Computed values

Formula, Space group, Theory, C44 [GPa], Isotropic Poisson ratio (VRH), "Speed of sound (longitudinal, polycrystalline) [km/s]", Transverse elastic wave velocity in the polycrystal [km/s], Debye temperature from elastic constants [K]
rhombohedral SrLi6F8, "R-3, no. 148", PET-MAD-S 1.6 (machine-learned potential), 25.54, 0.311, 5.610, 2.939, 447.1